{"compound": "Ruddlesden-Popper Sr₄Ti₃O₁₀ supercell (2 f.u.) in which Ba replaces 4 of the Sr atoms", "system": "lowest arrangement found, stress-free, space group Fmm2, the ideal Ruddlesden-Popper cell's axes a ≤ b, single domain at 0 K and fixed strain", "method": "r²SCAN+rVV10 with PBEsol's Born charges and ε∞", "remark": "this method missed its lab check; functionals disagree over twofold along one direction; functionals disagree on whether it's polar; the cell is polar, so this may be a frozen ferroelectric's response", "mean static dielectric constant ε_0": 142, "static dielectric constant along a": 189, "static relative permittivity along the b axis": 189, "c-axis static dielectric constant": 46.9}
{"compound": "monoclinic P21/c HfO₂ with 6.25% cation-site K doping and 4.69% of O sites vacant for charge compensation", "system": "σ = 0, single SQS configuration, Hf₃₀K₂O₆₁", "method": "DFT-PBEsol", "mean static k value at fixed strain": 17.8, "smallest eigenvalue of the static ε_r tensor at zero strain change": 15.2, "middle eigenvalue of the static dielectric tensor at fixed strain": 18.9, "largest principal static dielectric constant at fixed strain": 19.1}
{"compound": "perovskite CaTiO₃:Bi,Na (1 Bi_Ca + 1 Na_Ca per 8 f.u.)", "system": "stress-free Pm cell, most stable ordering found, pseudocubic frame with a ≤ b ≤ c, single-domain state at 0 K, strain held fixed", "method": "DFT (LDA)", "remark": "the same calculation in r2SCAN+rVV10 missed its lab check; the perovskite cell's tilts and polarity may come from its cation order; the cell is polar, so this may be a frozen ferroelectric's response; r2SCAN+rVV10 overestimates undoped CaTiO3's permittivity", "mean static dielectric constant ε_0": 163, "static dielectric constant along a": 171, "static relative permittivity along the b axis": 202, "c-axis static dielectric constant": 115}
{"compound": "t-phase ZrO₂ (space group P42/nmc) with 3.12 cation% Ba and 3.12 cation% Mo", "system": "σ = 0, single SQS configuration, Zr₃₀BaMoO₆₄", "method": "DFT-r2SCAN", "remark": "the same calculation in r2SCAN+rVV10 missed its lab check", "mean static k value at fixed strain": 47.2, "smallest eigenvalue of the static ε_r tensor at zero strain change": 20.5, "middle eigenvalue of the static dielectric tensor at fixed strain": 57.1, "largest principal static dielectric constant at fixed strain": 64.0}
{"compound": "monoclinic P21/c HfO₂ with 12.5% cation-site Y doping and 3.12% of O sites vacant for charge compensation", "system": "film constrained in plane to the (001) net of the polar phase, biaxially strained by -2%, own lowest-energy orientation, alloy modeled by one Hf₂₈Y₄O₆₂ SQS", "method": "DFT (LDA)", "remark": "not checked against measurements", "mean static k value at fixed strain": 16.5, "out-of-plane static permittivity at fixed strain, long axis along the film normal and twofold axis in plane": 14.7, "mean optical dielectric constant": 4.88, "smallest eigenvalue of the static ε_r tensor at zero strain change": 14.5, "middle eigenvalue of the static dielectric tensor at fixed strain": 17.0, "largest principal static dielectric constant at fixed strain": 18.0}
{"compound": "charge-compensated La-doped tetragonal Hf₀.₂₅Zr₀.₇₅O₂ (P42/nmc) with La on 6.25% of cation sites and vacancies on 1.56% of O sites", "system": "σ = 0, single SQS configuration, Zr₂₃Hf₇La₂O₆₃", "method": "DFT-r2SCAN", "remark": "the same calculation in r2SCAN+rVV10 missed its lab check; the tetragonal cell is distorted, and is tetragonal only on average", "mean static k value at fixed strain": 55.8, "smallest eigenvalue of the static ε_r tensor at zero strain change": 21.1, "middle eigenvalue of the static dielectric tensor at fixed strain": 57.9, "largest principal static dielectric constant at fixed strain": 88.3}
{"compound": "Hf₀.₅Zr₀.₅O₂:Sc,F (P21/c monoclinic) with 3.12% cation-site Sc and 1.56% anion-site F", "system": "σ = 0, single SQS configuration, Zr₁₆Hf₁₅ScO₆₃F", "method": "DFT-r2SCAN", "mean static k value at fixed strain": 18.7, "smallest eigenvalue of the static ε_r tensor at zero strain change": 15.5, "middle eigenvalue of the static dielectric tensor at fixed strain": 19.4, "largest principal static dielectric constant at fixed strain": 21.0}
{"compound": "t-phase ZrO₂ (space group P42/nmc) with 6.25 cation% Ca and 6.25 cation% Mo", "system": "σ = 0, single SQS configuration, Zr₂₈Ca₂Mo₂O₆₄", "method": "DFT-r2SCAN", "remark": "the same calculation in r2SCAN+rVV10 missed its lab check; the tetragonal cell is distorted, and is tetragonal only on average", "mean static k value at fixed strain": 38.4, "smallest eigenvalue of the static ε_r tensor at zero strain change": 23.6, "middle eigenvalue of the static dielectric tensor at fixed strain": 43.8, "largest principal static dielectric constant at fixed strain": 47.8}
{"compound": "rutile TiO2 with 3 B for Ti and 1 interstitial B in 12 formula units", "system": "lowest arrangement found, stress-free, space group P1, the ideal rutile cell's axes a ≤ b, single domain at 0 K and fixed strain", "method": "r²SCAN+rVV10 with PBEsol's Born charges and ε∞", "remark": "this method missed its lab check; the rutile cell is partly reconstructed; the rutile cell can't hold a distortion that may lower it; the cell is polar, so this may be a frozen ferroelectric's response; undoped rutile TiO2 comes out much too soft", "mean static dielectric constant ε_0": 43.6, "static dielectric constant along a": 50.6, "static relative permittivity along the b axis": 43.0, "c-axis static dielectric constant": 37.2}
{"compound": "Ba-substituted polar orthorhombic HfO₂ with Ba on 6.25% of cation sites and 3.12% of the O sites vacant to compensate it", "system": "(111) epitaxial film, 0% biaxial strain, alloy modeled by one Hf₃₀Ba₂O₆₂ SQS", "method": "DFT (LDA)", "remark": "not checked against measurements", "mean static k value at fixed strain": 21.6, "out-of-plane static relative permittivity of the film, strain-clamped": 22.3, "mean optical dielectric constant": 5.12, "ε_a at fixed strain (static, long axis)": 20.0, "static relative permittivity ε_r along the b axis at constant strain": 22.1, "ε_33^S (static, polar axis c)": 22.8}
{"compound": "CaTiO₃ (perovskite, 8 f.u. cell, 1 Bi in place of Ca, 1 Sc in place of Ti)", "system": "1 SQS cell, unstressed, sp. gr. P1, a_pc ≤ b_pc ≤ c_pc, monodomain, 0 K, const. strain", "method": "DFT (LDA)", "remark": "the same calculation in r2SCAN+rVV10 missed its lab check; the perovskite cell's tilts and polarity may come from its cation order; functionals disagree on how polar it is; the cell is polar, so this may be a frozen ferroelectric's response; r2SCAN+rVV10 overestimates undoped CaTiO3's permittivity", "mean static dielectric constant ε_0": 162, "static dielectric constant along a": 161, "static relative permittivity along the b axis": 195, "c-axis static dielectric constant": 130}
{"compound": "tetragonal (P42/nmc) Hf0.5Zr0.5O2 with Ba on 6.25% of the cation sites and compensating vacancies on 3.12% of the O sites", "system": "clamped to the polar phase's (001) plane at 0% biaxial strain, in its own lowest orientation, one quasi-random Hf15Zr15Ba2O62 cell", "method": "DFT-r2SCAN", "remark": "the same calculation in r2SCAN+rVV10 missed its lab check; the tetragonal cell is distorted, and is tetragonal only on average", "mean static k value at fixed strain": 28.2, "static permittivity normal to the film at fixed strain, with its fourfold axis in the film's plane": 32.3, "smallest eigenvalue of the static ε_r tensor at zero strain change": 23.1, "middle eigenvalue of the static dielectric tensor at fixed strain": 29.1, "largest principal static dielectric constant at fixed strain": 32.3}
{"compound": "potassium- and Nb-codoped perovskite BaTiO₃ (4 K for Ba, 4 Nb for Ti, 8 f.u.)", "system": "single special quasi-random cell, stress-free bulk, Cc, pseudocubic a ≤ b ≤ c, single domain, 0 K, fixed strain", "method": "r²SCAN+rVV10 with PBEsol's Born charges and ε∞", "remark": "this method missed its lab check; the cell is polar, so this may be a frozen ferroelectric's response", "mean static dielectric constant ε_0": 168, "static dielectric constant along a": 81.4, "static relative permittivity along the b axis": 211, "c-axis static dielectric constant": 211}
{"compound": "Be-alloyed rock-salt SrO containing 2 Be in place of Sr per 16 formula units", "system": "single quasirandom supercell, lattice fixed at its zero-stress parameters, P1̄ phase, a ≤ b ≤ c in pseudocubic notation, single-domain state at 0 K", "method": "DFT (LDA)", "remark": "the same calculation in r2SCAN+rVV10 missed its lab check", "mean static dielectric constant ε_0": 14.7, "static dielectric constant along a": 14.5, "static relative permittivity along the b axis": 14.3, "c-axis static dielectric constant": 15.3}
{"compound": "ZrO₂:Ge,Sn (3.12 and 3.12 cat%, respectively) in the monoclinic P21/c phase", "system": "σ = 0, single SQS configuration, Zr₃₀GeSnO₆₄", "method": "DFT-HSE06", "mean static k value at fixed strain": 19.3, "smallest eigenvalue of the static ε_r tensor at zero strain change": 16.4, "middle eigenvalue of the static dielectric tensor at fixed strain": 19.7, "largest principal static dielectric constant at fixed strain": 21.7}
{"compound": "polar orthorhombic (Pca21) Hf0.25Zr0.75O2 with Ba on 3.12% of the cation sites and compensating vacancies on 1.56% of the O sites", "system": "stress-free, one quasi-random Zr24Hf7BaO63 cell", "method": "DFT-PBEsol", "mean static k value at fixed strain": 25.7, "ε_a at fixed strain (static, long axis)": 22.5, "static relative permittivity ε_r along the b axis at constant strain": 27.4, "ε_33^S (static, polar axis c)": 27.2}